Crystal & System & Method & Remark & σ$_{surf}$ along the 5.01 Å cell vector (tension-positive convention) [N/m] & Tension-positive surface stress at right angles to the cell's 5.01 Å side [N/m] & Absolute in-plane shear surface stress parallel to the 5.01 Å cell edge [N/m] \\
\hline
isolated slab with 8 metal-atom layers built from bulk ferroelectric Pca21 HfO$_{2}$ in the (101) orientation & 1 N on O sites at the positive face and as many added H⁺ at the negative face per 36 Å² cell, polar c axis & r2SCAN+rVV10 & not checked against measurements & -0.49 & 4.33 & 0.38 \\